Computed values

Crystal & Space group & Functional & Hill shear modulus [GPa] & VRH Young's modulus [GPa] & Polycrystalline Poisson's ratio ν (Hill average) & Polycrystalline longitudinal elastic wave velocity v$_{l}$ [km s⁻¹] & Transverse elastic wave velocity in the polycrystal [km s⁻¹] \\
\hline
monoclinic Na2HgSnSSe3 & Cm, #8 & r2SCAN meta-GGA & 6.16 & 17.31 & 0.404 & 2.945 & 1.180 \\